Measurements on CuMoO4 (P-1) find a formation enthalpy of -225 kcal/mol (298 K).
Q: What does r²SCAN+U give for copper molybdate (CuMoO$_4$) (I$\bar{4}$)?
A: The formation energy from the elements is -1.50 eV per atom.

Q: What does r²SCAN give for Ho3NiBi3 (I-4m2)?
A: The formation energy from the elements is -0.92 eV per atom.

Q: What does r²SCAN give for Co$_2$P$_3$ (Cmc2$_1$) (NM calculation)?
A: The formation energy from the elements is -0.41 eV per atom.

Q: What does GGA-PBE give for hcp Sc (P63/mmc)?
A: The formation energy from the elements is 0.00 eV per atom.

In the lab, MgSiO3 (R-3) shows a formation enthalpy of -1486.6 kJ/mol, or -3.0815 eV/atom (ilmenite, 298 K).
Task: estimate the r²SCAN result for akimotoite (magnesium metasilicate) (R$\bar{3}$).
Answer: formation energy from the elements -2.96 eV per atom

Q: What does r²SCAN give for CaPtAl$_4$Si$_2$ (P4/mmm)?
A: The formation energy from the elements is -0.60 eV per atom.

Q: What does HSE give for CdGa$_2$HfN$_4$ (P3m1)?
A: The formation energy from the elements is -0.67 eV per atom.

Q: What does GGA-PBEsol give for SrCu (P63/mmc)?
A: The formation energy from the elements is -0.07 eV per atom.

Q: What does r²SCAN+rVV10 give for In3SnI5 (P-3m1)?
A: The formation energy from the elements is -0.43 eV per atom.

Q: What does r²SCAN+U give for WMoO$_6$ (R3)?
A: The formation energy from the elements is -2.03 eV per atom.

Q: What does r²SCAN+rVV10 give for PdHfF$_6$ (R$\bar{3}$)?
A: The formation energy from the elements is -3.05 eV per atom.

Q: What does r²SCAN give for Nb5Ga4 (P63/mcm)?
A: The formation energy from the elements is -0.42 eV per atom.

Q: What does r²SCAN give for Na$_2$GeTeO$_6$ (P2$_1$/c)?
A: The formation energy from the elements is -1.57 eV per atom.

Task: estimate the r²SCAN result for Nb$_2$O$_4$BrCl (Pmn2$_1$).
Answer: formation energy from the elements -2.41 eV per atom

Q: What does r²SCAN+U give for PbVO3 (P4mm)?
A: The formation energy from the elements is -2.06 eV per atom.

Task: estimate the r²SCAN result for HfPdAs (P$\bar{6}$2m).
Answer: formation energy from the elements -0.83 eV per atom